Calculated properties

formula & system & functional & remark & result \\
\hline
aqueous-phase scission of the germanium–silicon bond in Ge(OH)F$_{2}$-SiH$_{3}$ (a molecular model for SiGe) by the F⁻ ion & 3 further explicit waters, etchant at 1 mol/L, associative path & PBE0-D3(BJ)/SMD//B3LYP-D4 & this method missed its lab check; the change with temperature is unreliable; ωB97M-V's barriers for Ge and SiGe are far above those from measured etch rates & log10(k$_{Eyring}$/s⁻¹) per bond at 80 °C with 1 mol/L etchant -11.2 \\
rutile (TiO$_{2}$) & Ti-site Cr (CrTi) & DD-RSH-CAM & this method missed its lab check on levels & 300 K emission peak width (FWHM) for capture of a VBM hole by the -2 charge state 0.69 eV \\
amorphous In-Ga-Zn oxide (In:Ga:Zn = 2:1:3) & In atom (bonded to 6 O at 2.08 to 2.27 Å), defect-free, quenched sample 5 & LAK on r²SCAN geometries & such values missed their lab check, which had only other elements; a learned potential made the glass & ¹¹⁵In NQCC (C_Q) 197 MHz \\
interstitial O near the Si(001)/HfSiO$_{4}$ interface & 0.7 Å into the Si from interface 2, the lower (001) face of Si against HfSiO4, bonded to 2 Si at charge 0 & HISS & one site in one model; shallow levels aren't counted & stable charge q for E$_{V}$ ≤ E$_{F}$ ≤ E$_{C}$ of Si 0.00 e \\
amorphous InGaZnO_x (In/Ga/Zn molar ratio 5/1/3) & O atom (bonded to 1 In, 1 Ga and 2 Zn; 3.34 Å from the defect) at interstitial H (charge -1; as a hydroxyl; nearest metals Zn at 2.6 Å, Zn at 2.6 Å, In at 2.6 Å, In at 2.6 Å and Ga at 2.7 Å) & DFT-r2SCAN & such values missed their lab check; a learned potential made the glass; metals trap two of the electrons, and in HSE06 such forms are almost never as stable as charge +1; includes a lasting rearrangement of the glass & ¹⁷O quadrupolar coupling constant C_Q -2.63 MHz; asymmetry η$_{Q}$ of the quadrupole coupling tensor 0.43 \\
B out-diffusion at the Mo(111) surface & 1.9 B atoms/nm², from its most stable site 2.15 to 4.3 Å deep to that up to 2.15 Å deep & RPBE + harmonic transition-state theory on rescaled rev-vdW-DF2 geometries and vibrations & not checked against measurements & log₁₀[k(200 °C)/s⁻¹] -2.6; log₁₀[k(300 °C)/s⁻¹] 0.1; log₁₀[k(400 °C)/s⁻¹] 2.1 \\
α-cristobalite SiO2(101) with 4.9 single silanols per nm² & band of the skeletal bend at N bonded to two C and Hf (mixed with the skeletal bend at Hf bonded to three N and two O; the 2nd highest in wavenumber of 3 such; 2 modes per cell) at the reacting site after the step O-H* + Hf(NEt2)4 → O-Hf(NEt2)3* + HNEt2, 1.6 nm² cell & r²SCAN+rVV10 & such values missed their lab check in r2SCAN+rVV10; the product may have lower forms; less sure, as it couples to atoms that were held & intensity-weighted band centre (harmonic) 482 cm⁻¹; harmonic frequency ω of the deuterated analog (D for H) 433 cm⁻¹ \\
GaSb & Ga-site Er (ErGa), neutral, Er relaxed off the site, like an interstitial beside a vacancy, 1e20 defects/cm³ & r²SCAN + T-matrix and Boltzmann transport & this method missed its lab check & κ$_{lat}$(200 K) 13.9 W/(m·K); κ$_{lat}$(400 K) 8.76 W/(m·K); κ$_{lat}$(600 K) 6.57 W/(m·K) \\
Pt-for-Ta substitution in amorphous TaC & mean over sites & PBEsol on r²SCAN geometries & not checked against measurements; a learned potential made the glass; other atoms move most in some hops; some hops don't start from their lowest state; only 2 sites gave a value; sites were chosen for an easy hop of the host's atom & vacancy-mechanism activation energy referenced to Ta self-diffusion, ΔE$_{m}$ − E$_{b}$ with E$_{b}$ positive for attraction -1.13 eV \\
gaseous PbO & name: lead monoxide & binary-encounter-Bethe (BEB) theory on G0W0 levels//ωB97X-D3(BJ) & not checked against measurements; too low, as an outer core shell is left out & total electron-impact ionization cross section at 70 eV 6.39 Å²; total electron-impact ionization cross section at 100 eV 6.09 Å²; total electron-impact ionization cross section at 200 eV 4.73 Å²; total electron-impact ionization cross section at 500 eV 2.74 Å²; total electron-impact ionization cross section at 1000 eV 1.65 Å² \\
adsorbate-free Al(111) surface & ordered monolayer of the phosphonic acid C2H7O3P (R-PO(OH)2 → RPO3H* + ½ H2, R = ethyl), 3.63 molecules per nm², 1 per cell & rev-vdW-DF2 & - & average number of bonds to the surface 2 per molecule; mean d(O_mol–Al_surf) 1.94 Å \\
bare Rh(111) slab & O atom (bonded to C; O-C 1.15 Å; one of 2 alike) of intact adsorbed dicobalt hexacarbonyl tert-butylacetylene, coverage 1.01 per nm² & r²SCAN+rVV10 & partly dissociated, with a bond stretched by over 18%; at best metastable, as a reacted form is lower & perpendicular height above the outermost heavy atom of the adsorbate-free substrate 5.0 Å \\